First-principles data

aqueous-phase rupture of the Si–H bond of SiF3-H by the HF2⁻ anion, with the NH4⁺ cation, associative mechanism, 3 additional explicit waters, preformed etchant complex at 1 mol/L by r2SCAN-D4/SMD//B3LYP-D4 (remark: this method missed its lab check) → G_rel of the 4th intermediate (adduct, 25 °C, separated reactants as reference) -18.6 kJ mol⁻¹, Gibbs energy of the fifth transition state relative to the separated reactants (Si-H breaks and H transfer, 25 °C) -14.8 kJ/mol, G_rel of the product complex (25 °C, reference: infinitely separated reactants) -129.4 kJ mol⁻¹
gaseous VCl3(SMe), name: trichloro(methanethiolato)vanadium by CCSD(T)//ωB97X-D3(BJ) (remark: not checked against measurements; a large triples correction) → vertical IE 8.47 eV, IP_ad 8.41 eV, EA_v 2.75 eV, EA (adiabatic) 3.20 eV
HNMe2 adsorbed on Si(111), with one F on each top Si atom, molecular adsorbate, areal density 0.87 nm⁻² by r2SCAN+rVV10 (remark: an idealized termination) → surface preparation energy (distortion to the adsorption geometry) 1.77 eV, ΔE_def of the adsorbate 0.08 eV, interaction energy of the deformed adsorbate and surface -2.51 eV, nonlocal correlation contribution to the adsorption energy (dispersion) -0.32 eV
magnesium monoxide (#225), Pt on the Mg site, spin magnetic moments of 1 and 2 μB in charge states +1 and 0, respectively by hybrid DFT (HSE06) (remark: a lower electronic state was found; the carrier changes its orbital on the way; from an extrapolated curve; such barriers missed their lab check, and real ones can be far lower) → classical hole capture barrier at charge 0 from the configuration coordinate diagram 0.44 eV
gaseous Y(NHMe)3, name: tris(methylamido)yttrium by binary-encounter-Bethe (BEB) theory on G0W0 levels//ωB97X-D3(BJ) (remark: not checked against measurements) → Maxwellian electron-impact ionization rate coefficient at T_e = 2 eV 1.3e-15 m³/s, Maxwellian electron-impact ionization rate coefficient at T_e = 3 eV 7.8e-15 m³/s, Maxwellian electron-impact ionization rate coefficient at T_e = 5 eV 4.1e-14 m³/s, Maxwellian electron-impact ionization rate coefficient at T_e = 10 eV 1.8e-13 m³/s
reaction Ni(CH2CHCH2)(Cp)* → Ni(CH2CHCH2)* + (Cp)* on Ni/Si-terminated NiSi(111) precovered with 5.2 Cl per nm², simulation cell of 1.16 nm² in the surface plane by rev-vdW-DF2 (remark: this method missed its lab check on clean surfaces' barriers; the saddle has no imaginary mode on a rigid slab; the layer rearranges into a higher form than its reference, and a lower one may exist; the search may have missed a lower arrangement of the layer; the clean surface was searched harder than the layer; DFT didn't follow the whole path; it binds differently on the clean surface; the clean surface's value is doubtful) → transition-state energy relative to that on the clean surface, both referenced to the gas phase 1.52 eV
Sb occupying Si sites at the coincidence-lattice interface of tetragonal MoSi2(110) against N-terminated TiN(111), solute coverage 1 atom per 0.71 nm², 4:9 coincidence cell, 0.1° rotation, TiN strained 0.9% and 0.6% by RPBE (remark: the same calculation in r2SCAN missed its lab check; an idealized interface, with no sites tried inside the TiN; the fracture surfaces are metastable) → effect of solute on work of separation, per solute atom, Rice-Wang (positive = cohesion-enhancing, negative = embrittling), TiN-side fracture surface carrying the solute 0.07 eV
dissociation of adsorbed NH into adsorbed H and N on the Al-terminated (110) surface of D0₂₃-type ZrAl3 by harmonic transition-state theory on rev-vdW-DF2 (remark: this method missed its lab check on barriers) → log10 of the forward rate coefficient in s⁻¹ at 200 °C -0.1, log10 of the forward rate coefficient in s⁻¹ at 300 °C 2.3, log10 of the forward rate coefficient in s⁻¹ at 400 °C 3.9, log₁₀(k_−1/s⁻¹), reverse step, per site with θ = 1 for each reacting adsorbate, T = 300 °C 2.8